At the r²SCAN level, Sc5Zr3 (Pmn2_1, no. 31) shows a states at the Fermi level of 1.23 per eV per atom.

At the r2SCAN+rVV10 level, NpSbTe (P4/nmm, no. 129) shows a states at the Fermi level of 0.15 per eV per atom.

According to r²SCAN, YTa2Si2 (I4/mmm) has a states at the Fermi level of 0.31 per eV per atom.

At the r2SCAN+rVV10 level, Y4BiTeSe2 (P2/m, no. 10) shows a states at the Fermi level of 0.39 per eV per atom.

At the r²SCAN level, Ca2MgAu3Al4 (P-4m2, no. 115) shows a states at the Fermi level of 0.48 per eV per atom.

At the r²SCAN level, ScZrRuRh (P4mm, no. 99) shows a states at the Fermi level of 0.31 per eV per atom.

According to r²SCAN, Sc4GeCAs (I4mm, no. 107) has a states at the Fermi level of 0.64 per eV per atom.

According to r²SCAN, Sr2Cu4Ga3Ge (P-4m2, no. 115) has a states at the Fermi level of 0.41 per eV per atom.

At the r²SCAN level, SrAg3Ga2 (C2/m, no. 12) shows a states at the Fermi level of 0.42 per eV per atom.

At the r²SCAN level, SrCaAgIn (F-43m, no. 216) shows a states at the Fermi level of 0.69 per eV per atom.

According to r²SCAN, MoFe11C4 (P1, no. 1) has a states at the Fermi level of 0.54 per eV per atom.

According to r²SCAN, SrPdZn (P6_3/mmc, no. 194) has a states at the Fermi level of 0.40 per eV per atom.

According to r²SCAN, MgZrMn2Ge2 (P4mm) has a states at the Fermi level of 0.26 per eV per atom.

According to r²SCAN, Mg6ZnGa5 (Cmmm, no. 65) has a states at the Fermi level of 0.33 per eV per atom.

At the r²SCAN level, PaPuGa6 (P-6m2, no. 187) shows a states at the Fermi level of 0.56 per eV per atom.

According to r²SCAN, VPd5Pt5 (P1, no. 1) has a states at the Fermi level of 1.02 per eV per atom.

According to r²SCAN, HfZrTiNi2Pd2As4 (Pm, no. 6) has a states at the Fermi level of 0.10 per eV per atom.

According to r²SCAN, Mn2P3 (C2/m, no. 12) has a states at the Fermi level of 0.24 per eV per atom.

At the r²SCAN level, Ti2WGa2 (P4/mbm, no. 127) shows a states at the Fermi level of 0.56 per eV per atom.

According to r²SCAN, Sc4TeS2 (Cmcm, no. 63) has a states at the Fermi level of 0.60 per eV per atom.

According to r²SCAN, Ag2Au4Ga (Cmmm, no. 65) has a states at the Fermi level of 0.28 per eV per atom.

At the r²SCAN level, Sr3Rh2Ga2 (Pbcm, no. 57) shows a states at the Fermi level of 0.44 per eV per atom.

According to r²SCAN, CaFe2In3 (Cmcm, no. 63) has a states at the Fermi level of 0.42 per eV per atom.

According to r²SCAN, Ca3Ni6Zn2 (Im-3m, no. 229) has a states at the Fermi level of 0.72 per eV per atom.

According to r²SCAN, Ba2ZnGa4Ge3 (P-4m2, no. 115) has a states at the Fermi level of 0.26 per eV per atom.

According to r²SCAN, BaPd5As3 (Cmcm, no. 63) has a states at the Fermi level of 0.39 per eV per atom.

At the r²SCAN level, In2Ga3Sn (C2/c, no. 15) shows a states at the Fermi level of 0.40 per eV per atom.

At the r²SCAN level, MgTi3Zn4 (Pmmm) shows a states at the Fermi level of 0.37 per eV per atom.

At the r²SCAN level, NiRh4Pt5 (Pmmm) shows a states at the Fermi level of 1.41 per eV per atom.

At the r²SCAN level, Ba3Bi2InO9 (P-3m1, no. 164) shows a states at the Fermi level of 0.056 per eV per atom.

At the r²SCAN level, LaPdAg2In4 (R-3m, no. 166) shows a states at the Fermi level of 0.43 per eV per atom.

According to r²SCAN, Ti4Mn3Ir (Pmmm, no. 47) has a states at the Fermi level of 0.58 per eV per atom.